Computed values

SevenNet-0 (machine-learned potential) gives hcp Ag ((112̄0) biaxial strain, ε = +1.5%) an E(ε) − E(0) of 2.273 meV per atom and an average in-plane stress (σxx + σyy)/2 (tensile > 0) of 1.357 GPa. optB88-vdW predicts that Ge₉SnSi₂ (No. 8) (+4.5% [010] uniaxial strain) has an E(ε) − E(0) of 15.50 meV per atom and a uniaxial stress (tension positive) of 4.298 GPa.